At the BEEF-vdW on rev-vdW-DF2 geometries level, an ordered monolayer of the phosphonic acid C8H19O3P (R-PO(OH)2 → RPO3* + H2, R = octyl) on bare Co(0001) (3.17 molecules per nm², 1 per cell) (remark: not checked against measurements; uncertain by about 0.2 μB) shows an adsorption-induced change in the spin magnetic moment of the ferromagnetic slab of 0.2 μB per molecule.